DFT results

With MACE-MPA-0 (machine-learned potential), we obtain for Ti₂Cr₃Mo in R-3m a formation energy of -0.03 eV per atom.

Calculations on InSiS3 in P-31m with DFT (LDA) yield a lowest optical phonon at the zone centre (negative if imaginary) of 51.46 cm⁻¹, a mean electronic relative permittivity of 7.654 and a long-wavelength refractive index (mean over directions) of 2.767.

With DFT-PBEsol, we obtain for Mg₂PtAg in P4/mmm (remark: without LO-TO splitting) a highest zone-center phonon of 286 cm⁻¹.

With PET-OMAD-S (machine-learned potential), we obtain for ZrNbV₄ in F-43m (+0.5% uniaxial strain along [111]) a volume of 15.3 Å³ per atom.

Calculations on NaICl₂ in C2/c (+2% biaxial strain in the (001) plane) with DFT-HSE06 yield a lowest optical phonon at the zone centre (negative if imaginary) of 32.17 cm⁻¹.

Calculations on CSe2 in Cmce with r2SCAN+D3(BJ) (remark: without LO-TO splitting) yield a highest zone-center phonon of 1313 cm⁻¹.

Calculations on BaCaPbBi in Pmmm with DFT-PBEsol yield a volume of 33.2 Å³ per atom.

Calculations on WAl in P6₃/mmc with SCAN yield a density of states within about 0.2 eV of the Fermi level of 0.519 states/eV per atom and a mean Fermi velocity of 7.094 10⁵ m/s.

With DD-r2SCANH, we obtain for InGeTe₃ in P-31m a calculated band gap of 0.82 eV.

With DFT-r2SCAN, we obtain for ScBi₂S₄Br in C2/m a formation energy of -1.10 eV per atom.

Calculations on Hf₄CB₃ in P4/mmm with HISS yield a calculated band gap of 0.00 eV.

With DFT-PBEsol, we obtain for Cd₂GeSe₄ in I-42m (+1.6% biaxial strain in the (001) plane) (remark: without LO-TO splitting) a highest zone-center phonon of 278 cm⁻¹.